Q: What does HSE06 give for manganese at the titanium position (Mn_Ti) in rhombohedral TiCuAl5 (space group R3m, No. 160) (substitution level 1/4)?
A: The DOS near EF (about ±0.4 eV) is 0.388 states/eV per atom, the spin polarization ratio near the Fermi energy is 5.35 %, the M_tot per cell is 0.182 μB and the max. atomic spin moment ms is 4.138 μB.

Task: estimate the GGA-PBEsol result for cubic Ga3PtAg12 (space group Im-3m, No. 229).
Answer: DOS near EF (about ±0.4 eV) 0.294 states/eV per atom and PtAg3–GaAg3 mixing energy (Pm-3m endmembers as reference) -10.05 meV per atom

Q: What does HSE06 give for tetragonal MnGaGe (space group P4/nmm, No. 129)?
A: The DOS near EF (about ±0.4 eV) is 0.248 states/eV per atom, the spin polarization ratio near the Fermi energy is -5.90 % and the max. atomic spin moment ms is 4.013 μB.
Measurements on MnGaGe (P4/nmm) find an ordered moment of 1.66 μB (Cu2Sb type, for Mn, M(I) site).

Q: What does LAK give for a neutral germanium-on-gold antisite (Ge_Au) (next to 6 Sb) in cubic Au4GeSb3 (space group Pm-3m, No. 221) (periodic cell with 32 atoms) (remark: doubtful)?
A: The DOS near EF (about ±0.4 eV) is 0.454 states/eV per atom.

Q: What does M11-L give for Be2Ru (space group P63/mmc)?
A: The DOS near EF (about ±0.4 eV) is 0.652 states/eV per atom.

Task: estimate the r2SCAN-L result for a neutral rhodium self-interstitial (Rh_i) in tetragonal RhIn5 (space group I4/mcm, No. 140) (periodic cell with 24 atoms).
Answer: DOS near EF (about ±0.4 eV) 0.370 states/eV per atom

Task: estimate the r²SCAN result for a neutral Fe-on-Nb antisite in Nb2Fe (space group I4/mmm) (27-atom cell).
Answer: DOS near EF (about ±0.4 eV) 0.741 states/eV per atom, spin polarization ratio near the Fermi energy 12.47 %, M_tot per cell 11.42 μB and max. atomic spin moment ms 3.036 μB

Q: What does optB88-vdW give for tetragonal Ta2V (space group P4/mmm, No. 123)?
A: The DOS near EF (about ±0.4 eV) is 1.505 states/eV per atom.

Task: estimate the SCAN result for orthorhombic Rh2Sb (space group Pnma, No. 62).
Answer: DOS near EF (about ±0.4 eV) 0.635 states/eV per atom

Task: estimate the HSE06 result for cubic TaFe4Zn (space group F-43m, No. 216).
Answer: DOS near EF (about ±0.4 eV) 0.535 states/eV per atom, spin polarization ratio near the Fermi energy -27.81 % and max. atomic spin moment ms 2.996 μB

Task: estimate the optPBE-vdW result for monoclinic TaMo10 (space group C2/m, No. 12).
Answer: DOS near EF (about ±0.4 eV) 0.619 states/eV per atom

Q: What does GGA-PBEsol give for orthorhombic TiCo2NiSi2 (space group Pmn21, No. 31)?
A: The DOS near EF (about ±0.4 eV) is 0.772 states/eV per atom, the Hill shear modulus is 68.46 GPa, the E_VRH is 184.9 GPa, the Poisson's ratio νH in the Hill approximation is 0.351, the longitudinal sound velocity vl (polycrystalline) is 6.714 km/s and the isotropic aggregate VS is 3.218 km/s.

Task: estimate the r²SCAN result for cobalt at the nickel position (Co_Ni) in tetragonal VNi (space group P4/nmm, No. 129) (substitution level 1/16).
Answer: DOS near EF (about ±0.4 eV) 0.847 states/eV per atom

Q: What does GGA-PBEsol give for neutral interstitial neon (Ne_i) in tetragonal La12AlSn3 (space group P4/mmm, No. 123) (periodic cell with 32 atoms)?
A: The DOS near EF (about ±0.4 eV) is 1.094 states/eV per atom.

Q: What does MS-B86bl give for Y2Pd4GaSn3 (space group C222)?
A: The DOS near EF (about ±0.4 eV) is 0.493 states/eV per atom.

Task: estimate the GGA-PBEsol result for monoclinic Cr15Sb (space group Cm, No. 8) (pair arrangement: intermediate).
Answer: DOS near EF (about ±0.4 eV) 0.977 states/eV per atom

Task: estimate the r²SCAN result for iridium at the platinum position (Ir_Pt) in L12 TiPt3 (space group Pm-3m, No. 221) (substitution level 1/24).
Answer: DOS near EF (about ±0.4 eV) 0.556 states/eV per atom

Q: What does N12 give for a neutral germanium vacancy defect (Vac_Ge) (site 2 of 4) in monoclinic Pt3Ni5Ge5Si3 (space group Cm, No. 8) (periodic cell with 32 atoms) (remark: doubtful: the average over energy may be far from the value at the Fermi level itself, and can even change the other way)?
A: The DOS near EF (about ±0.4 eV) is 0.345 states/eV per atom.

Task: estimate the r2SCAN+rVV10+SOC result for D03 Cu3Al.
Answer: DOS near EF (about ±0.4 eV) 0.256 states/eV per atom

Q: What does r2SCAN+SOC give for tetragonal Nb2MoZn (space group P4/mmm, No. 123)?
A: The DOS near EF (about ±0.4 eV) is 0.532 states/eV per atom.

Q: What does r2SCAN+SOC give for Ga substituting for As in Ti2As (space group Pnma) (1 in 8)?
A: The DOS near EF (about ±0.4 eV) is 0.852 states/eV per atom.

Q: What does GGA-PBEsol give for lanthanum at the yttrium position (La_Y) (next to 10 Ga and 3 Ni) in orthorhombic Y2RuNiGa4 (space group Amm2, No. 38) (substitution level 1/8)?
A: The DOS near EF (about ±0.4 eV) is 0.609 states/eV per atom.

Q: What does SG4 give for a neutral nitrogen-on-germanium antisite (N_Ge) in hexagonal Ti5Ge3N (space group P63/mcm, No. 193) (periodic cell with 36 atoms)?
A: The DOS near EF (about ±0.4 eV) is 0.619 states/eV per atom.

Task: estimate the r²SCAN result for selenium at the oxygen position (Se_O) (site 2 of 2) in six-layer hexagonal BaRuO3 (substitution level 1/18).
Answer: DOS near EF (about ±0.4 eV) 0.689 states/eV per atom